{"formula": "monoclinic ordered GaSb₀.₂₅As₀.₇₅", "sg": "Cm, #8", "case": "uniaxial strain ε = +3% along [001]", "xc": "r²SCAN", "distance from gallium to the furthest atom in its first coordination sphere [Å]": 2.631, "mean transverse normal strain [%]": -0.572}
{"formula": "SrAg2S2", "sg": "I41/amd", "case": "+0.75% uniaxial strain along [100]", "xc": "HSE", "length of lattice vector c [Å]": 12.79, "crystallographic density D_x [g/cm³]": 4.999, "mean nearest-neighbour (NN) spacing [Å]": 2.502, "distance from sulfur to the closest atom in its first coordination shell [Å]": 2.382, "distance from sulfur to the furthest atom in its first coordination sphere [Å]": 2.385, "mean transverse normal strain [%]": -0.138}
{"formula": "FeSi2", "sg": "Cmce", "case": "-2% biaxial strain in the (010) plane", "xc": "HSE", "remark": "doubtful: two programs disagree under PBEsol", "effective mass of electrons [m0]": 2.49}
{"formula": "BiOF", "sg": "R-3m", "case": "+4.5% shear strain between [1-100] and [0001]", "xc": "rVV10", "effective mass of electrons [m0]": 0.51}
{"formula": "Cu3CaTe4", "sg": "P-43m", "xc": "r²SCAN", "crystallographic density D_x [g/cm³]": 5.873, "mean nearest-neighbour (NN) spacing [Å]": 2.722, "lattice parameter a [Å]": 5.940, "⟨d⟩ from the Ca site to its 10 NNs [Å]": 2.940}
{"formula": "orthorhombic Na₂CuSbS₄", "sg": "Amm2, #38", "xc": "BEEF-vdW", "remark": "doubtful: it includes the strain energy of another functional's geometry", "energy difference ΔE with respect to the I4̄2m ordered configuration [meV/atom]": 112.1}
{"formula": "orthorhombic B₅N₄As", "sg": "Imm2, #44", "xc": "PET-MAD-S 1.6 (machine-learned potential)", "remark": "without LO-TO splitting", "top zone-centre optical mode [cm^-1]": 1091}
{"formula": "C4H10N2S4", "sg": "P21/c", "xc": "r2SCAN+D3(BJ)", "lowest zone-centre optic mode frequency (negative when imaginary) [cm^-1]": 44.38}
{"formula": "trigonal Sb₃GaN₄", "sg": "P3m1, #156", "case": "using the In₃GaN₄ cell parameters", "xc": "DFT-LDA", "calculated VBM–CBM gap [eV]": 0.00}
{"formula": "tetragonal Mg₂SnSiAs₄", "sg": "I4̄, #82", "xc": "DD-RSH-CAM", "onset of the high-absorption region (α ≥ 10/μm) [eV]": 2.387, "power reflection coefficient at 589 nm [%]": 32.98, "refractive index n (λ = 589 nm)": 3.691, "extinction coefficient at 589 nm": 0.154, "refractive index n (λ = 193 nm)": 1.650, "extinction coefficient at 193 nm": 2.406}
{"formula": "CdH2", "sg": "Pbcn", "xc": "vdW-DF-C09", "effective mass of electrons [m0]": 0.24}
{"formula": "tetragonal Pd₈Al", "sg": "I4/mmm, #139", "xc": "EAM (force field)", "remark": "without LO-TO splitting", "top zone-centre optical mode [cm^-1]": 273}
{"formula": "hexagonal CrGe₂", "sg": "P6₂22, #180", "case": "using the CrSi₂ cell parameters", "xc": "AM05", "calculated minimum direct band gap [eV]": 0.407}
{"formula": "hexagonal TaWN₂", "sg": "P6̄m2, #187", "case": "(0001)-plane biaxial strain: -2.4%", "xc": "PET-OMat-S (machine-learned potential)", "remark": "without LO-TO splitting", "top zone-centre optical mode [cm^-1]": 450}
{"formula": "monoclinic PtNiSi₂", "sg": "Pm, #6", "xc": "r²SCAN", "distance from nickel to the closest atom in its first coordination shell [Å]": 2.257, "distance from nickel to the furthest atom in its first coordination sphere [Å]": 2.826}
{"formula": "Ba2CaSb2", "sg": "P-3m1", "xc": "r²SCAN", "elastic Debye temperature θ_D [K]": 135.3}
{"formula": "tetragonal Ag₁₂AuIn₃", "sg": "P4/mmm, #123", "xc": "r²SCAN", "cell volume per atom [A^3/atom]": 18.1}
{"formula": "Ruddlesden-Popper Sr₂MoO₄", "case": "+3.6% shear, axes [110] and [001]", "xc": "r2SCAN+rVV10", "electronic DOS in a window of about ±0.2 eV centered on the Fermi energy [states/eV per atom]": 0.337}
{"formula": "monoclinic C₈H₆Te₂", "sg": "P2₁/c, #14", "xc": "r2SCAN+D3(BJ)", "crystallographic density D_x [g/cm³]": 2.763, "mean nearest-neighbour (NN) spacing [Å]": 1.242, "lattice parameter a [Å]": 9.593, "b-axis length [Å]": 5.874, "length of lattice vector c [Å]": 8.182, "∠(a, c) of the conventional cell [degrees]": 111.3}
{"formula": "C12H8N2S4", "sg": "P-1", "xc": "r2SCAN+D3(BJ)-ATM", "calculated VBM–CBM gap [eV]": 1.18}
{"formula": "δ-Al₃Ni₂", "case": "+4.5% shear, axes [11̄00] and [112̄0]", "xc": "HSE12", "calculated VBM–CBM gap [eV]": 0.00}
{"formula": "monoclinic C₅FeO₅", "sg": "C2/c, #15", "case": "under 1.5 GPa", "xc": "DFT-LDA", "calculated VBM–CBM gap [eV]": 3.46}
{"formula": "tetragonal Zr₄V₅", "sg": "I4/mmm, #139", "xc": "GGA-PBEsol", "magnetic moment [μB per atom]": 0.03}
{"formula": "Cd4SnTe5", "sg": "R-3m", "xc": "DFT-LDA", "electronic DOS in a window of about ±0.2 eV centered on the Fermi energy [states/eV per atom]": 0.218}
{"formula": "Au3Ge", "sg": "Imm2", "xc": "r²SCAN", "cell volume per atom [A^3/atom]": 18.5}
{"formula": "tetragonal ordered Ge₀.₈₇₅Si₀.₁₂₅", "sg": "P4̄m2, #115", "case": "uniaxial strain ε = -1% along [100]", "xc": "HSE03", "calculated minimum direct band gap [eV]": 0.956}
{"formula": "orthorhombic ordered Zr₀.₇₅Ti₀.₂₅O₂", "sg": "Cmmm, #65", "xc": "r²SCAN", "cell volume per atom [A^3/atom]": 12.3}
{"formula": "trigonal ZrN₂O₆F₂", "sg": "P3̄m1, #164", "xc": "SevenNet-0+D3(BJ) (machine-learned potential)", "remark": "without LO-TO splitting", "top zone-centre optical mode [cm^-1]": 1093}
{"formula": "monoclinic Cd₄GeSiO₈", "sg": "P2/m, #10", "xc": "HSE", "calculated minimum direct band gap [eV]": 2.432, "directional harmonic mean hole mass ⟨1/m_h*⟩⁻¹ [m0]": 2.112}
{"formula": "rhombohedral Mg₂Cd₃S₄Te", "sg": "R3m, #160", "xc": "r²SCAN", "effective mass of electrons [m0]": 0.20}
{"formula": "InCr4NiSe8", "sg": "F-43m", "xc": "DFT-LDA", "remark": "doubtful", "magnetic moment [μB per atom]": 0.78}
{"formula": "orthorhombic CaRuN₃", "sg": "Cmcm, #63", "xc": "HSE", "calculated VBM–CBM gap [eV]": 0.00}